Simulation summary

optPBE-vdW gives Y$_{2}$Cr$_{3}$Al [No. 166] a volume of 17.5 Å³ per atom.